Simulation summary

Q: What does HSE06-D3(BJ)//r2SCAN+rVV10 give for MoCl5 adsorbed on a full inhibitor layer of aniline (bound by aniline + OH* → C6H6N* + H2O; 2.3 per nm²) on hydroxylated m-ZrO2(-111) slab carrying 4.5 bridging OH per nm² (1.33 nm² cell) (remark: not checked against measurements)?
A: The E_ads of the molecule (negative = bound) is -2.68 eV.

Task: estimate the rev-vdW-DF2//r2SCAN+rVV10 result for butanethiol adsorbed on hydroxylated (0001) face of hexagonal wurtzite ZnO with OH in bridging positions at 5.6 groups per nm² (1.08 nm² cell) (remark: not checked against measurements; includes a rearrangement of the surface; the polar slab has an unscreened field).
Answer: E_ads of the molecule (negative = bound) -0.64 eV

Q: What does HSE06-D3(BJ)//r2SCAN+rVV10 give for bis(ethylcyclopentadienyl)ruthenium adsorbed on a full inhibitor layer of butyltrihydroxysilane (bound by Si(nBu)(OH)3 + H* → SiC4H11O2* + H2O; 2.8 per nm²) on amorphous SiO2 with 4.1 OH/nm² (1.45 nm² cell) (remark: not checked against measurements; one patch of a glass that a learned potential made; the slab has a lower form)?
A: The E_ads of the molecule (negative = bound) is -0.88 eV.

Q: What does r2SCAN+rVV10 give for bis(ethylbenzene)molybdenum adsorbed on a full inhibitor layer of trimethoxy(propyl)silane (bound by Si(nPr)(OMe)3 → SiC5H13O2* + CH2O* + ½ H2; 2.0 per nm²), less one molecule per cell, on clean W(110) surface (1.48 nm² cell) (remark: not checked against measurements; the reference layer relaxed to a lower form)?
A: The E_ads of the molecule (negative = bound) is -1.76 eV.